1. LaIn3 (Pm-3m): rSCAN (remark: doubtful) average band velocity magnitude at EF 6.160 10⁵ m/s
2. Nb6CoCu (Pm-3), +1.6% uniaxial strain along [001], other dimensions held: DFT-r2SCAN ⟨dNN⟩ 2.599 Å, shortest bond length from Nb to its first coordination sphere 2.504 Å, maximum first-shell bond length around niobium 3.143 Å